r2SCAN run on rhombohedral Fe5Co2 [R-3m, no. 166] finished: width of the hyperbolic range of photon energy = 0.00 eV, chroma C* = 2, lightness L* = 78, redness a* = 1, yellowness b* = 1, least plasma energy over polarisations = 6.11 eV
r2SCAN run on monoclinic Sr2MgReO6 [C2/m, no. 12] finished: energy of formation = -2.73 eV per atom
r2SCAN+rVV10 run on YAP (YAlO3), (121) facet finished: surface energy = 1.90 J/m²
r2SCAN+rVV10 run on orthorhombic PtGe finished: density = 13.68 g/cm³, energy above competing phases = -37 meV/atom, cohesive energy = 5.54 eV/atom, states at Fermi level = 0.23 per eV per atom
r2SCAN+U run on SrFeTeO6 [C2] (remark: the magnetic order is undecided) finished: largest atomic moment = 3.40 μB, magnetisation = 0.38 T, lead of parallel spins over the best other order = 0.0 meV per magnetic atom
fully quasi-harmonic phonons in HSE06 (with r2SCAN's k-mesh correction) run on rhombohedral MgHf3N4 [R-3m, no. 166] finished: mean linear thermal expansion at 300 K in the full quasi-harmonic approximation by HSE06 = 8.4 10⁻⁶/K
r2SCAN with independent particles and G0W0's gap run on cubic ordered Mg0.75Zn0.25Te [P-43m, no. 215] finished: Abbe number = 15.7, spread of the onset of absorption between polarisations = 0.00 eV, electronic permittivity by independent particles = 5.11, limiting solar efficiency of a film 30 nm thick = 0.216 %, absorption coefficient at 589 nm = 0.00 per μm
r2SCAN run on rhombohedral MoBe3 [R-3m, no. 166], (10-14) facet finished: surface energy = 3.11 J/m²